1. gaseous LaCp3(NHMe2): PBE0-D3(BJ) shortest La-C distance, centre to ligand 2.813 Å, maximum centre–ligand La–C bond distance 2.884 Å, La-N bond distance, center to ligand 2.749 Å, q(La) of the central atom, IAO 1.08 e, Bader partial charge on the La centre 1.89 e